Q: What does r2SCAN+rVV10 give for the reaction P-O + H2O → P-OH + H-O of one molecule with one P-O bond in borophosphosilicate glass with three B and two P to 14 Si (modelled as Si28B6P4O75) (at one 1.57 Å bond picked as typical, with the attacked P bonded to 4 O, and the leaving O to 1 P and 1 Si at an angle of 127° to the bond) (remark: not checked against measurements; the glass is a bond-switching model; other bonds change too)?
A: The energy of the pre-reaction complex relative to the gas-phase molecule and the bare glass is -0.43 eV.